When a C substitutional on O complexed with a La substitutional on Hf in monoclinic hafnium oxide in P2_1/c (3-fold Hf-coordinated O site, mean distance 2.08 Å, total magnetic moment 1 μB for q = +2 and 2 μB for q = +1, metastable configuration for q = +1) is calculated with HSE06 (remark: it has rearranged away from the named sites; one charge is never the lowest (negative U); such values missed their lab check), the lattice relaxation energy in charge state +2, starting from the relaxed structure of charge state +1 is 1.06 eV, the Huang-Rhys parameter for charge state +2, from the relaxed geometry of charge state +1 is 31, the effective vibrational quantum ħΩ at charge +2 along the generalized coordinate Q between charge states +2 and +1 is 28 meV, the lattice relaxation energy in charge state +1, starting from the relaxed structure of charge state +2 is 1.05 eV, the Huang-Rhys parameter for charge state +1, from the relaxed geometry of charge state +2 is 30 and the effective vibrational quantum ħΩ at charge +1 along the generalized coordinate Q between charge states +2 and +1 is 29 meV. We ran r2SCAN on an Os substitutional on Ti in rutile (titanium dioxide) (total magnetic moment 1 μB for q = -1 and 0 μB for q = -2) (remark: the spin is unsure; depends on the cell's size; such values missed their lab check) and found that its lattice relaxation energy in charge state -1, starting from the relaxed structure of charge state -2 is 0.37 eV, its Huang-Rhys parameter for charge state -1, from the relaxed geometry of charge state -2 is 8.3, its effective vibrational quantum ħΩ at charge -1 along the generalized coordinate Q between charge states -1 and -2 is 20 meV, its lattice relaxation energy in charge state -2, starting from the relaxed structure of charge state -1 is 0.39 eV, its Huang-Rhys parameter for charge state -2, from the relaxed geometry of charge state -1 is 9.2 and its effective vibrational quantum ħΩ at charge -2 along the generalized coordinate Q between charge states -1 and -2 is 20 meV. We ran HSE06 on interstitial H in theta-Al2O3 in C2/m (net spin 0 μB at charge +1 and 1 μB at charge 0) (remark: one charge is never the lowest (negative U); from an extrapolated curve; such values missed their lab check) and found that its lattice relaxation energy in charge state 0, starting from the relaxed structure of charge state +1 is 2.82 eV and its Huang-Rhys parameter for charge state 0, from the relaxed geometry of charge state +1 is 37. We ran DD-r2SCAN on a B substitutional on Ga complexed with a Li substitutional on Ga in wurtzite gallium nitride in P6_3mc (net spin moment: 1 μB for charge +1, 0 μB for charge 0, metastable defect configuration for charge 0) (remark: the same atoms are lower as another defect; such values missed their lab check) and found that its lattice relaxation energy in charge state +1, starting from the relaxed structure of charge state 0 is 1.30 eV, its Huang-Rhys parameter for charge state +1, from the relaxed geometry of charge state 0 is 49, its effective vibrational quantum ħΩ at charge +1 along the generalized coordinate Q between charge states +1 and 0 is 24 meV, its lattice relaxation energy in charge state 0, starting from the relaxed structure of charge state +1 is 1.17 eV, its Huang-Rhys parameter for charge state 0, from the relaxed geometry of charge state +1 is 37 and its effective vibrational quantum ħΩ at charge 0 along the generalized coordinate Q between charge states +1 and 0 is 29 meV. When a Zr substitutional on Si complexed with a Si vacancy in α-quartz silica in P3_221 (total magnetic moment 0 μB for q = 0 and 1 μB for q = -1) is calculated with HISS (remark: a lower electronic state was found; such values missed their lab check), the lattice relaxation energy in charge state 0, starting from the relaxed structure of charge state -1 is 3.14 eV and the lattice relaxation energy in charge state -1, starting from the relaxed structure of charge state 0 is 5.68 eV. We ran HISS on a F substitutional on C in 3C-silicon carbide (total magnetic moment 0 μB for q = +3 and 1 μB for q = +2) (remark: such values missed their lab check) and found that its lattice relaxation energy in charge state +3, starting from the relaxed structure of charge state +2 is 0.21 eV, its Huang-Rhys parameter for charge state +3, from the relaxed geometry of charge state +2 is 2.9, its effective vibrational quantum ħΩ at charge +3 along the generalized coordinate Q between charge states +3 and +2 is 57 meV, its lattice relaxation energy in charge state +2, starting from the relaxed structure of charge state +3 is 0.18 eV, its Huang-Rhys parameter for charge state +2, from the relaxed geometry of charge state +3 is 2.6 and its effective vibrational quantum ħΩ at charge +2 along the generalized coordinate Q between charge states +3 and +2 is 52 meV. We ran HSE06 on Br on O's site in bixbyite In2O3 in Ia-3 (net spin 1 μB at charge +2 and 0 μB at charge +1) (remark: from an extrapolated curve; such values missed their lab check) and found that its lattice relaxation energy in charge state +2, starting from the relaxed structure of charge state +1 is 0.93 eV and its Huang-Rhys parameter for charge state +2, from the relaxed geometry of charge state +1 is 42.